Computed values

* amorphous SiO$_{2}$ with a surface Si-CH$_{3}$ density of 4.1 nm⁻², N atom (in a molecule with no bond to the surface; bonded to 2 C) of intact adsorbed imidazole, areal coverage of 0.69 per square nanometer: r2SCAN on r2SCAN+rVV10 geometries (remark: one small patch, and a learned potential made the glass) Bader atomic charge q(N) in the electronic ground state -1.27 e, final-state Bader charge of N, including the core-hole charge -1.13 e, Bader electrons gained by the adsorbate upon core-hole creation (overestimates the charge transfer) 0.08